HSE06-D3(BJ)//r2SCAN+rVV10 with a ωB97M-V cluster correction run on hydroxylated α-cristobalite SiO2(101) (4.9 OH/nm², single silanols), etch step (*O)SiF3 + H2(g) → *OH + SiHF3(g) (H2 breaking the last Si-O back bond; once the site has reacted with 2 HF), 1.63 nm² surface cell (remark: not checked against measurements) finished: ΔE_ads prior to reaction (< 0 when bound) = -0.08 eV, energy of the separated products relative to the separated reactants = 1.20 eV, reaction energy ΔEr (free reactants to adsorbed products, desorption excluded) = 0.94 eV, desorption energy of the gas-phase product = 0.25 eV
HSE06-D3(BJ)//r2SCAN+rVV10 with a ωB97M-V cluster correction run on hydrogen-passivated Si(100)-2×1 surface with one hydrogen atom on each dimer atom, etch step (*Si)2(*SiH)SiBr + HF(g) → (*Si)2SiBrF + *SiH2 (HF breaking the Si-Si dimer bond), 1.18 nm² surface cell (remark: not checked against measurements) finished: ΔE_ads prior to reaction (< 0 when bound) = -0.27 eV, ΔE (separated reactants → product) = -1.29 eV
HSE06-D3(BJ)//r2SCAN+rVV10 run on beta-Si3N4 (0001) surface, 6.0 NH2/nm² + 6.0 NH/nm², reaction N-SiH2(NEt2)* + H → N-SiH2* + HNEt2 (ligand's removal by a hydrogen atom; following N-H* + SiH2(NEt2)2 → N-SiH2(NEt2)* + HNEt2; the grafted Si is bonded to one NH of the surface), 1.50 nm² surface cell (remark: not checked against measurements) finished: adsorption energy of the reactant before it reacts (negative values mean binding) = 0.00 eV, overall reaction energy, from separated reactants to separated products = -0.07 eV
RPBE//r2SCAN+rVV10 run on 2×1-reconstructed Si0.5Ge0.5(100) surface, one F per dimer atom, etch step F2(g) → F (on a further Ge) + F (on its neighbour Ge and a further Ge), with the surface's Ge-Ge parted (the first reaction of F2 near the Si-Ge back bond of (*Ge)2SiF2; once the site has reacted with 1 F2), at a site where one Ge atom starts bonded to Si at 2.37, Ge at 2.43, Ge at 2.44, Ge at 2.44 Å, 1.22 nm² cell (remark: not checked against measurements; one random arrangement of the alloy) finished: ΔE_ads before reaction (negative if bound) = 0.19 eV, ΔE_rxn (separated reactants → product) = -3.79 eV